Simulation summary

With r2SCAN+rVV10, we obtain for Br4 Sb1(111) in Fd-3m an E_vac − EF of 5.85 eV.

Calculations on La3 Mg1 Sb5(10-10) in P6₃/mcm with r2SCAN yield an E_vac − EF of 3.84 eV.